{"formula": "monoclinic Ba3Cu6SiGe2", "sg": "C2/m", "xc": "PBEsol+D3(BJ)", "remark": "doubtful: it includes the strain energy of another functional's geometry", "E_mix (ref. BaCu2Si and BaCu2Ge, both R-3m) [meV per atom]": 0.388}